We ran rev-vdW-DF2 on an ordered monolayer of the sulfonic acid C18H38O3S (R-SO3H → RSO3* + ½ H2, R = octadecyl) on bare Pt(111) surface (3.75 molecules per nm², 1 per cell) (remark: this kind of calculation missed its lab check; such changes were mostly too negative) and found that its Φ$_{coated}$ − Φ$_{uncoated}$ is -0.25 eV. We ran BEEF-vdW on rev-vdW-DF2 geometries on an ordered monolayer of the carboxylic acid C5H10O2 (R-COOH → RCOO* + H*, R = butyl, H* on a surface anion) on bare rutile GeO2(110) (2.8 molecules per nm², 1 per cell) (remark: this kind of calculation missed its lab check; sensitive to the slab's thickness; such changes were mostly too negative) and found that its work function change upon coating (vacuum level shift, no band bending) is -2.42 eV. When an ordered monolayer of the phosphonic acid C4H11O3P (R-PO(OH)2 → RPO3* + H2, R = butyl) on bare Ta(110) surface (3.72 molecules per nm², 2 per cell) is calculated with rev-vdW-DF2 (remark: this kind of calculation missed its lab check; such changes were mostly too negative), the Φ$_{coated}$ − Φ$_{uncoated}$ is -2.65 eV. We ran BEEF-vdW on rev-vdW-DF2 geometries on an ordered monolayer of the phosphonic acid C12H27O3P (R-PO(OH)2 → RPO3H* + ½ H2, R = dodecyl) on clean RuAl(110) (3.99 molecules per nm², 1 per cell) (remark: this kind of calculation missed its lab check; r2SCAN+rVV10's magnetism here may be an artefact; such changes were mostly too negative) and found that its Φ$_{coated}$ − Φ$_{uncoated}$ is -1.71 eV.